chlorinated (-111) face of monoclinic-phase HfO2 with 2.3 singly coordinated and 6.9 bridging Cl ligands per nm², tricarbonyl(2,3-dimethylbutadiene)ruthenium adsorbed, 1.31 nm² surface unit cell by r²SCAN+rVV10 (remark: includes the strain of a crowded layer) → shift in the slab cell's dipole moment caused by adsorption (positive end towards vacuum counted as positive) 0.05 e Å, vibrational zero-point term in the adsorption energy 0.02 eV, entropy change on adsorption (harmonic approximation, 250 °C, 1 bar) -195 J/(mol K)